At the scalar-relativistic r2SCAN level, an isolated pair of neutral Ne and Re atoms (lowest electronic state found, spin-unrestricted) shows a ⟨S²⟩ value at R = 0.6 Å of 3.76, a ⟨S²⟩ value at R = 0.7 Å of 0.79, a ⟨S²⟩ value at R = 0.8 Å of 0.77, a ⟨S²⟩ value at R = 0.9 Å of 0.76, a ⟨S²⟩ value at R = 1 Å of 0.76 and a ⟨S²⟩ value at R = 1.1 Å of 0.77.
At the scalar-relativistic r2SCAN level, a single gas-phase pair of neutral Ni and Os atoms (lowest electronic state found, spin-unrestricted) shows a ⟨S²⟩ value at R = 1.4 Å of 2.06, a ⟨S²⟩ value at R = 1.5 Å of 6.02, a ⟨S²⟩ value at R = 1.6 Å of 6.02, a ⟨S²⟩ value at R = 1.8 Å of 6.03 and a ⟨S²⟩ value at R = 2 Å of 6.06.
According to scalar-relativistic r2SCAN, an isolated pair of neutral Se and Y atoms (lowest electronic state found, spin-unrestricted) has a ⟨S²⟩ value at R = 2.2 Å of 0.75.
According to scalar-relativistic r2SCAN, a single gas-phase pair of neutral Ni and Mo atoms (lowest electronic state found, spin-unrestricted) has a ⟨S²⟩ value at R = 0.6 Å of 6.03, a ⟨S²⟩ value at R = 0.7 Å of 6.04, a ⟨S²⟩ value at R = 0.8 Å of 6.03, a ⟨S²⟩ value at R = 0.9 Å of 6.03, a ⟨S²⟩ value at R = 1 Å of 6.06 and a ⟨S²⟩ value at R = 1.1 Å of 6.12.
At the scalar-relativistic r2SCAN level, a single gas-phase pair of neutral N and Ar atoms (lowest electronic state found, spin-unrestricted) shows a ⟨S²⟩ value at R = 1.4 Å of 0.76, a ⟨S²⟩ value at R = 1.5 Å of 0.76, a ⟨S²⟩ value at R = 1.6 Å of 0.76, a ⟨S²⟩ value at R = 1.8 Å of 0.76, a ⟨S²⟩ value at R = 2 Å of 3.76 and a ⟨S²⟩ value at R = 2.2 Å of 3.76.
At the scalar-relativistic r2SCAN level, a single gas-phase pair of neutral Ne and Ga atoms (lowest electronic state found, spin-unrestricted) shows a ⟨S²⟩ value at R = 1.6 Å of 0.76, a ⟨S²⟩ value at R = 1.8 Å of 0.76, a ⟨S²⟩ value at R = 2 Å of 0.76, a ⟨S²⟩ value at R = 2.2 Å of 0.76, a ⟨S²⟩ value at R = 2.4 Å of 0.76 and a ⟨S²⟩ value at R = 2.6 Å of 0.76.
At the scalar-relativistic r2SCAN level, a single gas-phase pair of neutral Ne and Os atoms (lowest electronic state found, spin-unrestricted) shows a ⟨S²⟩ value at R = 2 Å of 6.01, a ⟨S²⟩ value at R = 2.2 Å of 6.01, a ⟨S²⟩ value at R = 2.4 Å of 6.02, a ⟨S²⟩ value at R = 2.6 Å of 6.02, a ⟨S²⟩ value at R = 2.8 Å of 6.02 and a ⟨S²⟩ value at R = 3 Å of 6.02.
According to scalar-relativistic r2SCAN, a single gas-phase pair of neutral Ca and Zn atoms (lowest electronic state found, spin-unrestricted) has a ⟨S²⟩ value at R = 3 Å of 0.00 and a ⟨S²⟩ value at R = 3.25 Å of 0.00.
According to scalar-relativistic r2SCAN, an isolated pair of neutral Xe and W atoms (lowest electronic state found, spin-unrestricted) has a ⟨S²⟩ value at R = 0.4 Å of 0.00, a ⟨S²⟩ value at R = 0.45 Å of 0.51, a ⟨S²⟩ value at R = 0.5 Å of 2.00, a ⟨S²⟩ value at R = 0.6 Å of 1.00, a ⟨S²⟩ value at R = 0.7 Å of 2.01 and a ⟨S²⟩ value at R = 0.8 Å of 2.01.
According to scalar-relativistic r2SCAN, a single gas-phase pair of neutral Sr and Pb atoms (lowest electronic state found, spin-unrestricted) has a ⟨S²⟩ value at R = 2.4 Å of 2.49, a ⟨S²⟩ value at R = 2.6 Å of 2.48 and a ⟨S²⟩ value at R = 2.8 Å of 2.49.
At the scalar-relativistic r2SCAN level, a single gas-phase pair of neutral He and Os atoms (lowest electronic state found, spin-unrestricted) shows a ⟨S²⟩ value at R = 2.4 Å of 6.01, a ⟨S²⟩ value at R = 2.6 Å of 6.02, a ⟨S²⟩ value at R = 2.8 Å of 6.02 and a ⟨S²⟩ value at R = 3 Å of 6.02.
At the scalar-relativistic r2SCAN level, an isolated pair of neutral As and Kr atoms (lowest electronic state found, spin-unrestricted) shows a ⟨S²⟩ value at R = 2.2 Å of 0.76, a ⟨S²⟩ value at R = 2.4 Å of 0.76, a ⟨S²⟩ value at R = 2.6 Å of 3.75, a ⟨S²⟩ value at R = 2.8 Å of 3.75, a ⟨S²⟩ value at R = 3 Å of 3.75 and a ⟨S²⟩ value at R = 3.25 Å of 3.75.
At the scalar-relativistic r2SCAN level, a single gas-phase pair of neutral Rb and La atoms (lowest electronic state found, spin-unrestricted) shows a ⟨S²⟩ value at R = 0.35 Å of 0.00, a ⟨S²⟩ value at R = 0.4 Å of 2.01, a ⟨S²⟩ value at R = 0.45 Å of 2.01, a ⟨S²⟩ value at R = 0.5 Å of 2.01, a ⟨S²⟩ value at R = 0.6 Å of 6.01 and a ⟨S²⟩ value at R = 0.7 Å of 2.01.
According to scalar-relativistic r2SCAN, an isolated pair of neutral Al and Ru atoms (lowest electronic state found, spin-unrestricted) has a ⟨S²⟩ value at R = 0.5 Å of 0.76, a ⟨S²⟩ value at R = 0.6 Å of 0.87, a ⟨S²⟩ value at R = 0.7 Å of 1.13, a ⟨S²⟩ value at R = 0.8 Å of 0.76, a ⟨S²⟩ value at R = 0.9 Å of 0.77 and a ⟨S²⟩ value at R = 1 Å of 0.76.
According to scalar-relativistic r2SCAN, an isolated pair of neutral Be and Pd atoms (lowest electronic state found, spin-unrestricted) has a ⟨S²⟩ value at R = 1.5 Å of 0.00 and a ⟨S²⟩ value at R = 1.6 Å of 0.00.
At the scalar-relativistic r2SCAN level, a single gas-phase pair of neutral H and La atoms (lowest electronic state found, spin-unrestricted) shows a ⟨S²⟩ value at R = 0.05 Å of 2.59, a ⟨S²⟩ value at R = 0.07 Å of 2.56, a ⟨S²⟩ value at R = 0.1 Å of 2.45, a ⟨S²⟩ value at R = 0.125 Å of 2.44, a ⟨S²⟩ value at R = 0.15 Å of 0.00 and a ⟨S²⟩ value at R = 0.2 Å of 0.00.